Task: estimate the WC result for orthorhombic Ga2BN3 in No. 44 (external pressure of 10 GPa).
Answer: volume 9.1 Å³ per atom

Task: estimate the PET-OMat-S (machine-learned potential) result for IrBO3 in R-3c.
Answer: volume 9.4 Å³ per atom